DFT results

Mn₂MgTe₃ (P4/nmm)
functional: r²SCAN+rVV10
largest atomic moment: 4.26 μB
magnetisation: 0.00 T
lead of parallel spins over the best other order: -300 meV per magnetic atom